DFT results

Task: estimate the r²SCAN + SOC result for Ba1 Cd2 Sb2 [P-3m1].
Answer: r2SCAN gap with the coupling 0.06 eV

Experimentally, YScO3 (amorphous) has a band gap of 6.0 eV (film).
Q: What does r²SCAN + SOC give for YScO3 [P63/mmc]?
A: The r2SCAN gap with the coupling is 3.73 eV.

Q: What does r²SCAN + SOC give for N2 Rb2 Se1 [C2/c]?
A: The r2SCAN gap with the coupling is 1.64 eV.

In the lab, Y2O3 (Ia-3) shows a band gap of 5.6 eV (approximate value).
Task: estimate the r²SCAN + SOC result for Y2O3 [R-3c].
Answer: r2SCAN gap with the coupling 5.05 eV

Task: estimate the r²SCAN + SOC result for Au1 La3 S6 [P-1].
Answer: r2SCAN gap with the coupling 1.20 eV

Q: What does r²SCAN + SOC give for Hg2 I1 Li1 O6 [R-3]?
A: The r2SCAN gap with the coupling is 1.06 eV.

Q: What does r²SCAN + SOC give for Fr2PdSe2 [Immm]?
A: The r2SCAN gap with the coupling is 0.99 eV.

Task: estimate the r²SCAN + SOC result for O9 Sr3 Te2 [P63/mmc].
Answer: r2SCAN gap with the coupling 3.22 eV

Task: estimate the r²SCAN + SOC result for Ga2 H12 N3 O12 P3 [C2/c].
Answer: r2SCAN gap with the coupling 5.03 eV

Q: What does r²SCAN + SOC give for RbCaZnCl5 [C2/c]?
A: The r2SCAN gap with the coupling is 5.39 eV.

Task: estimate the r²SCAN + SOC result for Cu1 K1 Pd1 Se5 [P21/m].
Answer: r2SCAN gap with the coupling 1.15 eV

Q: What does r²SCAN + SOC give for O12 Sr4 Ti3 Zr1 [P4/mmm]?
A: The r2SCAN gap with the coupling is 2.22 eV.

Q: What does r²SCAN + SOC give for RbLi2As [Pmmn]?
A: The r2SCAN gap with the coupling is 1.10 eV.

Task: estimate the r²SCAN + SOC result for Ca2TaN3 [Cmc21].
Answer: r2SCAN gap with the coupling 1.57 eV

Q: What does r²SCAN + SOC give for potassium hexafluorogermanate [P-3m1]?
A: The r2SCAN gap with the coupling is 7.27 eV.

Q: What does r²SCAN + SOC give for F1 In1 S4 Sb2 [C2/m]?
A: The r2SCAN gap with the coupling is 1.44 eV.